Calculated properties

r2SCAN run on HgZnTe2 in Pna21 finished: net magnetization = 0.0 Bohr magnetons per atom
HSE06 run on trigonal Sc4In2O9 in No. 150 finished: net magnetization = 0.0 Bohr magnetons per atom